Simulation summary

formula; case; method; remark; stable charge across the gap of amorphous InGaZn4O7 [e]
vacant O site near the boundary between non-crystalline HfO2 and non-crystalline InGaZn4O7; 3.1 Å deep in the a-HfO2 layer measured from interface 2, bonded to 3 Hf and 1 Zn; HISS; "one site in one model; shallow levels aren't counted; a nearby site is lower; a lower state of another sort isn't counted; a lower structure may be missing"; 2
substitutional Ga on an Al site near the amorphous Al2O3/amorphous InGaZn4O7 interface; d = 5.2 Å from interface 1 into a-Al2O3, local coordination 4 × O; DFT (r2SCAN); "one site in one model; shallow levels aren't counted"; 0.00